Calculated properties

formula  space group  system  functional  remark  highest spin moment of any atom [μ_B]
FeLa3O6  #36  -  LDA  -  3.894
sinoite (Si2N2O)  -  Mo incorporated on the Si sublattice, 1-in-24 replacement  PBEsol  doubtful: two programs disagree under PBEsol  0.984